[LAK on r2SCAN geometries] amorphous InGaZnO4 (cooled at 270 K/ps), Ga atom (bonded to 4 O; 3.64 Å from the defect) at an O vacancy holding two H (charge +2; as one H on metal and a hydroxyl; the missing O was bonded to 2 In and 2 Ga; nearest metals Ga at 1.8 Å, In at 2.0 Å, Ga at 2.4 Å, In at 2.6 Å and In at 3.7 Å) (remark: such values missed their lab check; a learned potential made the glass): ⁷¹Ga quadrupolar coupling constant C_Q = -18.1 MHz